Zr<sub>5</sub>Ta<sub>3</sub>C<sub>4</sub> in #8
functional: r2SCAN
enthalpy of formation: -0.68 eV/atom

LaYCu<sub>2</sub>Si<sub>2</sub>(11-20) surface in #164, slab thickness = 6.2 Å
functional: HSE06
remark: doubtful: the cells may differ in a second way, such as a distortion that only some of them made, so their differences needn't come from the stated change
work function: 3.85 eV

Pb<sub>2</sub>CdSeTe<sub>2</sub>(100) surface in #44, slab thickness = 8.7 Å
functional: PBEsol
surface energy σ: 0.33 J/m²

chromium disulfide (CrS<sub>2</sub>) in #160
functional: rVV10+U
theoretical largest gap near E<sub>F</sub>: 0.413 eV
theoretical HOMO-LUMO energy gap ΔE<sub>HL</sub>: 0.413 eV

NbFeRh<sub>6</sub> in #123, substitutional Mn impurity at the Fe site, substituted fraction x = 1/4
functional: PBEsol
near-Fermi-level density of states (DOS, window half-width ≈ 0.4 eV): 0.876 states/eV per atom
spin polarization around the Fermi energy: 14.58 %
net magnetic moment of the simulation cell (spin only): 13.88 μ_B
maximum local spin moment: 3.226 μ_B

Sr<sub>4</sub>MgZnSb<sub>4</sub> in #8
functional: PBEsol
volume per atom: 32.1 Å3/atom

SnSi2 in P2/m, neutral Sn interstitial, 24-atom cell, Si-rich
functional: LDA
remark: doubtful: it includes the strain energy of another functional's geometry
formation enthalpy: 1.54 eV

LaIrAl in #62
functional: PET-OMAD-S (machine-learned potential)
polycrystalline shear modulus in the Voigt-Reuss-Hill approximation: 20.19 GPa
Young's modulus (Voigt–Reuss–Hill average): 56.78 GPa
Voigt-Reuss-Hill Poisson ratio ν<sub>VRH</sub>: 0.406
polycrystalline longitudinal elastic wave velocity v<sub>l</sub>: 3.633 km s⁻¹
speed of sound (shear waves, polycrystal): 1.445 km s⁻¹
Debye temperature from elastic wave velocities: 178.1 K

Y<sub>2</sub>HfP<sub>3</sub> in #164, substitutional Sr impurity at the Y site, substituted fraction x = 1/8
functional: MS-B86bl
near-Fermi-level density of states (DOS, window half-width ≈ 0.4 eV): 0.212 states/eV per atom

CaRhN in #131, neutral N monovacancy, 24-atom cell, μ<sub>i</sub> = μ<sub>i</sub>(pure element)
functional: r2SCAN
formation enthalpy: 3.25 eV

ZrRhAs in P31m, neutral Zr vacancy, 27-atom cell
functional: PBEsol
remark: doubtful: the average over energy may be far from the value at the Fermi level itself, and can even change the other way
near-Fermi-level density of states (DOS, window half-width ≈ 0.4 eV): 0.630 states/eV per atom

LaCo<sub>2</sub>AsN(100) surface in #63, slab thickness = 7.5 Å
functional: WC
work function: 3.55 eV